clean (-111) face of HfO2 in the monoclinic phase, C atom (in C2H3O2; bonded to 2 O and C) of reacted acetic acid (split into C2H3O2 (on Hf) and H (on O)), coverage 0.76 × 10¹⁴ cm⁻²; r2SCAN+rVV10 (remark: other products may be lower); shortest C–O bond 1.26 Å; longest C–O bond length 1.28 Å; d_C-C 1.49 Å; height relative to the topmost heavy atom of the surface before adsorption 1.3 Å
α-cristobalite SiO2(101) with OSiMe3 and OH coverages of 2.4 and 2.4 nm⁻², C atom (in C2H4O2; bonded to 2 O and C, and to C of the surface) of reacted acetic acid (turned into C3H7O2 (with CH3 from the slab, on Si)), coverage 0.61 × 10¹⁴ cm⁻²; r2SCAN+rVV10 (remark: one of several forms of this termination; other products may be lower); shortest C–O bond 1.40 Å; longest C–O bond length 1.44 Å; d_C-C 1.52 Å; bond length from adsorbate C to surface C 1.52 Å; height relative to the topmost heavy atom of the surface before adsorption -0.9 Å
Mo(110)-(2×1) with 0.5 ML of O in threefold hollow sites, C atom (bonded to 2 O, and to 2 Mo of the surface) of intact adsorbed CO2, coverage 0.89 × 10¹⁴ cm⁻²; r2SCAN+rVV10; shortest C–O bond 1.26 Å; longest C–O bond length 1.35 Å; length of the shortest bond from carbon to surface molybdenum 2.09 Å; maximum C–Mo bond distance to the substrate 2.39 Å; height relative to the topmost heavy atom of the surface before adsorption 0.4 Å
dimerized Si(100) (2×1) with a monolayer of H, one on each dimer atom, C atom (in C2HF3O2; bonded to 2 O and C, and to Si of the surface) of reacted CF3COOH (inserted into a surface Si-Si bond), coverage 0.85 × 10¹⁴ cm⁻²; r2SCAN+rVV10 (remark: other products may be lower); shortest C–O bond 1.40 Å; longest C–O bond length 1.41 Å; d_C-C 1.54 Å; distance from adsorbate C to the bonded surface Si atom 1.97 Å; height relative to the topmost heavy atom of the surface before adsorption 1.5 Å
a-Si3N4 surface at coverages of 4.3 nm⁻² for NH2 and 4.3 nm⁻² for NH, C atom (in CO2; bonded to 2 O, and to N of the surface) of reacted CO2 (turned into CH2NO2 (with NH2 from the slab, on Si)), coverage 0.86 × 10¹⁴ cm⁻²; r2SCAN+rVV10 (remark: one small patch, and a learned potential made the glass; the surface is metastable, as it has a lower form; other products may be lower); shortest C–O bond 1.22 Å; longest C–O bond length 1.35 Å; distance from adsorbate C to the bonded surface N atom 1.35 Å; height relative to the topmost heavy atom of the surface before adsorption 0.1 Å
(3NH2 + NH3)/AlN(0001) with one adsorbate on each top-layer Al, C atom (in C2H3O2, which has no bond to the surface; bonded to 2 O and C) of reacted acetic acid (split into C2H3O2 (with no bond to the surface) and H (on N)), coverage 1.00 × 10¹⁴ cm⁻²; r2SCAN+rVV10 (remark: the slab has an unscreened polarization field; other products may be lower); shortest C–O bond 1.25 Å; longest C–O bond length 1.28 Å; d_C-C 1.51 Å; height relative to the topmost heavy atom of the surface before adsorption 2.8 Å